Simulation summary

formula & symmetry & case & functional & bulk modulus [GPa] \\
\hline
AlCuGaNi & F-43m & - & HSE06 & 146 \\
RuCo2Ni & Cm & - & PET-OMat-S (machine-learned potential) & 171 \\
Co3Pd2Si5 & P4/mmm & - & PBEsol & 211 \\
Ba2PdS & R-3m & - & r2SCAN & 37 \\
Mg3AlN3 & P63/mmc & - & PBEsol & 98 \\
Co4NiPt3 & Pm & - & MACE-MPA-0 (machine-learned potential) & 226 \\
CoMnP & P-62m & using the MnRhP cell parameters & SevenNet-l3i5 (machine-learned potential) & 109 \\
MgSe3TeZn3 & P3m1 & - & PBEsol & 55 \\